Calculated properties

## CsNdNb2O7 (Pmc21)
DFT (PBEsol) results
incompressibility: 71 GPa

## Ta2WTe (tantalum tungsten telluride) (P4/nmm, no. 129)
r²SCAN+rVV10 results
incompressibility: 95 GPa

## BaAl4 (Cmcm)
DFT (r2SCAN) results
incompressibility: 53 GPa

## niccolite (nickel monoarsenide)
DFT (PBEsol) results
incompressibility: 155 GPa

## FeSi5O12 (P2, no. 3)
r²SCAN+U results
incompressibility: 35 GPa

## Ti6TaC7 (R-3)
DFT (r2SCAN) results
incompressibility: 274 GPa

## KSr2PCl2 (P6_3/mmc, no. 194)
DFT (r2SCAN) results
incompressibility: 28 GPa

## Mg2SI2 (P-3m1)
r²SCAN+rVV10 results
incompressibility: 28 GPa